First-principles data

triclinic Fe2P2O7 (space group P-1), neutral oxygen-site vacancy (VO), Wyckoff position 1a at (0, 0, 0), O-rich limit by r2SCAN+U -> change in net magnetic moment 0.0 μ_B
cubic Mg4P6N12S (space group I-43m), substitutional fluorine on the sulfur site (FS), growth conditions most conducive to defect formation by r2SCAN with HSE06 band edges -> E_f(q = +1, EF = E_VBM) -2.48 eV, E_f(q = 0, EF = E_VBM) 1.18 eV, E_f(q = -1, EF = E_VBM) 5.46 eV, E_f(q = -2, EF = E_VBM) 11.63 eV, E_f(q = -3, EF = E_VBM) 18.25 eV
β-GaSe, substitutional fluorine on the selenium site (FSe), growth conditions most conducive to defect formation by r2SCAN+rVV10 with HSE06 band edges -> midgap formation energy 1.68 eV
BiRhS (space group P213), As on S's site, in the growth that favours it most by r2SCAN with HSE06 band edges -> E_f(q = 0, EF = E_VBM) 1.23 eV, E_f(q = -1, EF = E_VBM) 1.24 eV
AuGaI3Br (space group P1) by r2SCAN+rVV10 -> E_exf 12.9 meV/Å^2, energy of exfoliation 91 meV/atom, work function difference ΔΦ between the two faces of the monolayer 0.60 eV, monolayer thickness between outermost atomic centers 3.92 angstrom, stacking period per layer in the parent crystal 5.31 angstrom
orthorhombic Y3ZrN4 (space group Cmmm), (110) facet, top layer a half layer of Y, then 2 N by r2SCAN -> surface formation energy 2.3 J/m2
spinel Sn3N4 (space group Fd-3m), interstitial Sn, in equilibrium with the phases into which the crystal would decompose by r2SCAN with HSE06 band edges (remark: further charges may be stable) -> midgap formation energy 2.83 eV
InSiSe3 (space group P-31m), As on Se's site by r2SCAN+rVV10 with HSE06 band edges -> (+3/+1) level relative to the valence band maximum 0.59 eV, (+3/+1) level's depth below the conduction band minimum 1.04 eV, (0/−1) level relative to the valence band maximum 0.81 eV, (0/−1) level's depth below the conduction band minimum 0.83 eV
trigonal MnCo3Ga2 (space group P-3m1), (0001) facet, top layer a half layer of Ga, then Co and Ga by r2SCAN -> work function Φ 4.6 eV
monoclinic LaSbO3 (space group P21/m) by r2SCAN+rVV10 -> depth of the monolayer valence band maximum below the vacuum level 4.94 eV, single-layer electron affinity 2.37 eV, monolayer thickness between outermost atomic centers 5.00 angstrom, stacking period per layer in the parent crystal 6.80 angstrom, closest atomic contact between neighboring layers 3.44 angstrom
cubic Zn2Ti3O8, migration of the zinc vacancy, ion charge: 2, path: the easiest by r2SCAN on a learned potential's paths -> Em 0.54 eV
cuprite Cu2O, substitutional cadmium on the copper site (CdCu) by r2SCAN with HSE06 band edges -> ZPL energy for hole capture by the 0 charge state 1.28 eV, relaxation energy for hole capture in charge state 0 0.15 eV, average phonon energy for hole capture in charge state 0 32 meV, classical barrier for nonradiative hole capture in charge state 0 2.11 eV, Eem (radiative h⁺ capture, initial charge 0) 1.13 eV, emission FWHM at 300 K for hole capture in charge state 0 0.22 eV
CaAs2O6 (space group P-31m), interstitial As by HSE06 -> (0/−1) level relative to the valence band maximum 5.06 eV, (0/−1) level's depth below the conduction band minimum 0.65 eV
orthorhombic Mn3B (space group Cmcm), (021) facet, top layer Mn, then MnB by r2SCAN -> work function Φ 4.1 eV
theta-Al2O3, substitutional magnesium on the aluminum site (MgAl) by HSE06 -> net spin magnetic moment ms at defect charge +1 2 μ_B, net spin magnetic moment ms at defect charge 0 1 μ_B, net spin magnetic moment ms at defect charge -1 0 μ_B
ThCr2Si2-type PrCo2P2, (001) facet, top layer a half layer of Pr, then P by r2SCAN (remark: 4f moments left out) -> μ_loc (topmost Co atoms) 0.78 μ_B